DFT (PBEsol) run on Y3Tl (R-3m), Hg substituting for Tl, under +0.75% of biaxial strain in the (111) plane, 1 in 9 finished: density of states within about 0.4 eV of the Fermi level = 1.234 states/eV per atom
optB88-vdW run on BiZr (P4/nmm) finished: density of states within about 0.4 eV of the Fermi level = 0.580 states/eV per atom
r2SCAN meta-GGA run on BaPtSi3 (I4mm) finished: density of states within about 0.4 eV of the Fermi level = 0.310 states/eV per atom
SG4 run on AgAu3La2 (Fmmm), Cd_Au (site 1 of 2), 1 of 18 replaced finished: density of states within about 0.4 eV of the Fermi level = 0.736 states/eV per atom
r2SCAN meta-GGA run on B4AlSb3As2 (Imm2) finished: density of states within about 0.4 eV of the Fermi level = 0.074 states/eV per atom
DFT (PBEsol) run on rock salt scandium monosulfide (Fm-3m), O_S, 1 of 16 replaced finished: density of states within about 0.4 eV of the Fermi level = 0.529 states/eV per atom
DFT (PBEsol) run on Al3Zn (C2/m), Cd_Zn, 1 of 9 replaced finished: density of states within about 0.4 eV of the Fermi level = 0.379 states/eV per atom
r2SCAN meta-GGA run on UGeTe (I4/mmm), Nb substituting for U, 25% Nb finished: density of states within about 0.4 eV of the Fermi level = 0.662 states/eV per atom, spin polarisation near the Fermi level = 58.20 %, net spin moment of the cell = 6.708 μB, largest spin moment on one atom = 2.311 μB